DFT results

With B2GP-PLYP-D3(BJ)//ωB97X-D3(BJ), we obtain for gaseous Zr(OEt)2 (name: diethoxozirconium) (remark: not checked against measurements; a ground state's spin is unsure; spin-contaminated; an electronic state is unsure) a vertical electron affinity of 0.22 eV.
With B2GP-PLYP-D3(BJ)//ωB97X-D3(BJ), we obtain for gaseous GeOI (name: iodooxogermanium) (remark: not checked against measurements; probably a little low, as the bonds to iodine come out too short) a vertical electron affinity of 3.14 eV and an anion vertical detachment energy of 3.97 eV.
With CCSD(T)//ωB97X-D3(BJ), we obtain for gaseous NiS (name: nickel monosulfide) (remark: not checked against measurements; spin-contaminated; not a one-electron transition, so may not be a spectrum's first strong band) a vertical electron affinity of 1.68 eV.
Calculations on gaseous As2 (name: diarsenic) with CCSD(T)//ωB97X-D3(BJ) (remark: not checked against measurements) yield a vertical electron affinity of 0.61 eV, an adiabatic electron affinity of 0.84 eV and an anion vertical detachment energy of 0.80 eV.
With PBE0-D3(BJ)//ωB97X-D3(BJ), we obtain for gaseous CCl2 (name: dichloromethylene) (remark: not checked against measurements) a vertical electron affinity of 1.33 eV and an anion vertical detachment energy of 2.07 eV.
Calculations on gaseous MnF4 (name: manganese tetrafluoride) with B2GP-PLYP-D3(BJ)//ωB97X-D3(BJ) (remark: not checked against measurements) yield a vertical electron affinity of 3.86 eV and an adiabatic electron affinity of 5.16 eV.
Calculations on gaseous FeCl2(CO) (name: carbonyldichloroiron) with CCSD(T)//ωB97X-D3(BJ) (remark: not checked against measurements; spin-contaminated) yield a vertical electron affinity of 1.36 eV, an adiabatic electron affinity of 2.38 eV and an anion vertical detachment energy of 3.06 eV.
Calculations on gaseous SnH2I (name: dihydridoiodotin) with B2GP-PLYP-D3(BJ)//ωB97X-D3(BJ) (remark: not checked against measurements; probably a little low, as the bonds to iodine come out too short) yield a vertical electron affinity of 1.90 eV and an anion vertical detachment energy of 3.05 eV.